Calculations on molybdenum chromium ruthenium nitride (Mo₂CrRuN₄) (P3m1) (P3m1 ordering, 4% unlike pairs) with HSE06 (remark: doubtful: it includes the strain energy of another functional's geometry) yield an energy per atom referenced to the P3̄m1-ordered phase with 18% unlike pairs of 45.00 meV/atom.